[DFT (LDA)] Mo₉Ta₂ (100) surface [P-1], 15.5 Å slab: work function = 4.36 eV
[DFT (LDA)] Zn₄PtHf₅ (101) surface [P4/mmm], 12.9 Å slab: work function = 4.28 eV
[DFT (r2SCAN)] GaPdRhTi [I-4m2], neutral V_Ga defect, simulation box of 32 atoms (remark: doubtful: the average over energy may be far from the value at the Fermi level itself, and can even change the other way): near-Fermi-level density of states (DOS, window half-width ≈ 0.4 eV) = 0.430 states/eV per atom
[rVV10] NbHf₃S₈ [P-3m1], As_S defect (site 3 of 4), 1/24 substitution: near-Fermi-level density of states (DOS, window half-width ≈ 0.4 eV) = 0.361 states/eV per atom
[DFT (r2SCAN)] Ti2Sn [Cmcm], (001) surface, 8.9 Å film: near-Fermi-level density of states (DOS, window half-width ≈ 0.2 eV) = 1.338 states/eV per atom
[DFT (r2SCAN)] B20 FeSi (001) surface, 4.4 Å slab: max. atomic spin moment ms = 2.583 μB
[BEEF-vdW] Pt4In [C2/c]: near-Fermi-level density of states (DOS, window half-width ≈ 0.4 eV) = 0.681 states/eV per atom
[DFT-PBEsol] Co₅Ir (010) surface [Cm], 6.4 Å slab: net magnetization = 1.60 μ_B/atom
[DFT (LDA)] Ga₄NPAs₂ [Amm2], Si_As defect, 1/8 substitution (remark: doubtful: it includes the strain energy of another functional's geometry): ΔE_sub = 1.27 eV
[HSEsol] Mn₂Ge, (10-10)-cut slab, ca. 14 Å thick: theoretical electronic band gap = 0.00 eV
[HISS] RhSbS₃ [P2₁/m], freestanding sheet, 3-layer-thick film: VBM depth below vacuum = 5.66 eV
[WC] GaKPo₂ [I4/mcm]: hole effective mass mh* harmonically averaged over directions = 0.475 m_e
[PBEsol+DMFT] Ni6In2N [Fm-3m], (111) surface, 8.7 Å film: highest long-lived on-site d-electron moment in the paramagnetic (PM) phase = 0.120 μB, max. d-shell μ_inst = 1.046 μB, quasi-particle mass in units of the bare band mass = 1.592
[DFT (r2SCAN)] BiCo₃La₃ (0001) surface [P6₃/m], 4.2 Å slab: work function = 2.62 eV
[rev-vdW-DF2] Ba₄SbTe₂Br (100) surface [I4/mmm], 13.8 Å slab: VBM depth below vacuum = 3.51 eV
[vdW-DF2] AlSiO₃ [P-31m]: hole effective mass mh* harmonically averaged over directions = 0.883 m_e